Task: estimate the r²SCAN result for the (11-20) facet of MgNi2Ge2 (space group P-3m1, no. 164) (remark: on (11−20), next to Mg and Ni).
Answer: DFT-r2SCAN energy of side-by-side H2 dissociation products -0.24 eV

Q: What does r²SCAN give for Sc3Mn4Fe14In4Sn14 (space group Amm2, no. 38)?
A: The net magnetic moment μ is 0.00 μB per atom.